First-principles data

antiparallel bilayer of MoSi2N4 in AbBcBbA AcCbCcA stacking, sites lettered from the bottom, anions in capitals
functional: LDA
remark: not checked against measurements
energy relative to AbBcBbA BaAcAaB stacking: 60.40 meV per unit cell
interlayer spacing between the facing atomic planes: 3.592 Å

antiparallel bilayer of WSi2N4 midway between AbBcBbA BaAcAaB and AbBcBbA CbBaBbC stacking, sites lettered from the bottom, anions in capitals
functional: rev-vdW-DF2
remark: not checked against measurements; sensitive to the choice of valence shells
energy relative to AbBcBbA BaAcAaB stacking: 32.25 meV per unit cell
interlayer spacing between the facing atomic planes: 3.090 Å

antiparallel bilayer of WSi2N4 on MoSi2N4 in AbBcBbA AcCbCcA stacking, sites lettered from the bottom, anions in capitals, strained to a common lattice
functional: r2SCAN+rVV10
remark: not checked against measurements
energy relative to AbBcBbA BaAcAaB stacking: 80.92 meV per unit cell
interlayer spacing between the facing atomic planes: 3.464 Å
electrostatic potential step (vacuum above minus below): 1.0 mV